InCuCoZr (F$\bar{4}$3m, no. 216) was studied in r²SCAN, where its volume-normalized absorption cross section of a small nanosphere in water (400–700 nm) equals 14 μm²/μm³ and its volume-normalized absorption cross section of a small nanosphere in water (700–1350 nm) equals 5.8 μm²/μm³.